Calculated properties

Task: estimate the SevenNet-0+D3(BJ) (machine-learned potential) result for Cs₂LaYO₄ in P2/m.
Answer: formation energy from the elements -2.7 eV atom⁻¹

Q: What does DFT-r2SCAN give for ordered Ga₀.₅Al₀.₅As in P-4m2 (remark: without LO-TO splitting)?
A: The maximum zone-center phonon frequency (no LO-TO splitting) is 393 cm-1.

Task: estimate the SOGGA result for PbAgTeF in P4/nmm.
Answer: V/N 21 Å^3/atom

Task: estimate the DFT-r2SCAN result for Co₃Ni in I4/mmm (-1% uniaxial strain along [110]).
Answer: average Poisson strain 0.290 %

Q: What does TM give for Bi₃Se₄ in R-3m (-1% uniaxial strain along [0001])?
A: The computed E_gap is 0.0 eV.

Task: estimate the DFT-PBEsol result for V₂InN in P6₃/mmc (on the lattice of Ti2InN).
Answer: density of states N(E) averaged over approximately EF ± 0.2 eV 0.922 states/eV per atom

Task: estimate the DFT-r2SCAN result for InTe₂ in P-3m1 (-1% biaxial strain in the (10-10) plane).
Answer: length of lattice vector c 5.567 Å, density 6.752 g/cm3, nearest-neighbor distance averaged over all atoms 2.987 Å, shortest Te–neighbor distance in the first coordination shell 2.987 Å, longest Te–X distance (X = first-shell neighbor) 3.419 Å and εzz (z normal to the (10-10) plane) 0.949 %

Task: estimate the PET-MAD-S 1.6 (machine-learned potential) result for Y₆CoBiSb in P-6 (+1% biaxial strain in the (10-10) plane).
Answer: V/N 28 Å^3/atom

Q: What does PET-OMat-S (machine-learned potential) give for YVNO in P4/mmm?
A: The B0 is 162 GPa.

Task: estimate the MS-PBEl result for Sc₃RuIr₂Al₃ in P-62m (remark: doubtful: it includes the strain energy of another functional's geometry).
Answer: formation energy from the elements -0.8 eV atom⁻¹

Q: What does BEEF-vdW give for Sr₂IrO₄ in I4/mmm?
A: The computed E_gap is 0.0 eV.
When Sr2IrO4 (I41/acd) is measured, the band gap is 0.62 eV (charge gap, approximate).

Q: What does HSE06+D3 give for fcc Kr in Fm-3m?
A: The computed E_gap is 8.6 eV.
In the lab, it shows a band gap of 11.6 eV (solid, single crystal).